At the AM05 level, Cd$_{5}$BeSe$_{2}$Te$_{4}$ (P3m1) (remark: doubtful: the gap is so narrow that the bands may be inverted) shows a hole effective mass m$_{h}$* harmonically averaged over directions of 0.186 m_0. According to PBEsol, BaEuRu2Ir2Ge4 (C222) has a mean Eu–neighbor distance (22 nearest neighbors) of 3.553 Å.